First-principles data

DFT-PBEsol gives the (001) surface of rock-salt LiBr (Fm-3m) (8.1 Å film) a surface energy per unit area of 0.15 J/m^2.
DFT-r2SCAN gives Ti$_5$Hf$_3$N$_4$ (Amm2) (remark: doubtful: it includes the strain energy of another functional's geometry) a heat of formation of -1.44 eV atom⁻¹.
PBE+D3(BJ) gives a nanosheet of 2H-SnS$_2$ (P$\bar{3}$m1) (3-layer slab) an average distance from each atom to its closest neighbor of 2.583 Å, a thickness t measured between outermost atomic centres of 14.60 Å and a mean spacing of neighbouring layers of 5.815 Å.
DFT-PBEsol predicts that Ga$_4$Sb$_3$P (P$\bar{4}$3m) has an electronic DOS in a window of about ±0.4 eV centered on the Fermi energy of 0.061 states/eV per atom and a maximum zone-centre vibrational frequency of the computational cell of 306.6 cm^-1.
HSE06@PBE gives a (110) surface slab of GaAs (thickness ≈ 8 Å, Sb substituted for the outermost As) an ionization potential (IP) of 4.72 eV.
PBE0 predicts that In$_4$SeS$_3$ (R3m) (remark: doubtful: it includes the strain energy of another functional's geometry) has an enthalpy of mixing ΔH$_{mix}$ from the R3m end members InSe and InS of 5.932 meV/atom.
HSE06@PBE predicts that a selenium-on-sulfur substitution (Se$_\text{S}$) (4-fold site) in Cs$_2$S$_3$ (Cc) (site fraction 1/18) has a computed largest E$_g$ near the Fermi energy of 2.307 eV and a computed highest occupied to lowest unoccupied eigenvalue gap of 2.307 eV.
PBE+D4 gives a (11$\bar{2}$0) slab of CuSi$_2$P$_3$ (P3m1) (film 3.7 angstroms in thickness) (remark: doubtful: it includes the strain energy of another functional's geometry) a surface energy per unit area of 0.70 J/m^2.